gaseous Pt(CO)2(OH2)⁻ (doublet, in loosely held pieces, anion of: aquadicarbonylplatinum) was studied in ωB97X-D3(BJ), where its closest Pt-C distance equals 1.888 angstrom.
gaseous Pt(allyl)2⁻ (doublet, rearranged, anion of: bis(allyl)platinum) was studied in ωB97X-D3(BJ) (remark: the ion is at best metastable), where its closest Pt-C distance equals 2.049 angstrom.
Within PBE0-D3(BJ), gaseous Pt(EtCp)2 is found to have a shortest Pt-C distance, centre to ligand of 2.100 angstrom, a r$_{max}$(Pt–C), central atom to ligand of 2.785 angstrom, a q(Pt) of the central atom, IAO of 0.63 e and a q(Pt) of the central atom from Bader analysis of 0.28 e.